* monoclinic CsRbLi2ZrSe4 (space group P2, No. 3): PET-OMAD-S+D3(BJ) (machine-learned potential) bulk modulus B 22 GPa
* trigonal ordered Ba0.5Sr0.5PtGa (space group P-3m1, No. 164): PBEsol bulk modulus B 66 GPa
* SrCuBiTe3 (space group P21/m): PET-OMat-S (machine-learned potential) bulk modulus B 31 GPa
* orthorhombic TiMoSi2 (space group Pmm2, No. 25): PET-MAD-S 1.6 (machine-learned potential) bulk modulus B 162 GPa
* trigonal HgSbP (space group P3m1, No. 156): optB88-vdW bulk modulus B 18 GPa
* hexagonal ZrPd2Mg (space group P63/mmc, No. 194): PET-OMAD-S (machine-learned potential) bulk modulus B 125 GPa
* rhombohedral ordered CdS0.2Se0.4Te0.4 (space group R3m, No. 160): PET-OMAD-S+D3(BJ) (machine-learned potential) bulk modulus B 52 GPa
* orthorhombic CaGeF4 (space group Amm2, No. 38): r2SCAN bulk modulus B 67 GPa
* tetragonal CuGa3Bi2Se2 (space group P-4m2, No. 115): PET-OMat-S (machine-learned potential) bulk modulus B 43 GPa
* cubic TaRuFe4 (space group F-43m, No. 216): r2SCAN (remark: doubtful) bulk modulus B 199 GPa
* hexagonal Mg4Pt2GaSi (space group P-6m2, No. 187): PBEsol bulk modulus B 102 GPa
* rhombohedral In2LuAlSe6 (space group R3, No. 146): PBEsol bulk modulus B 68 GPa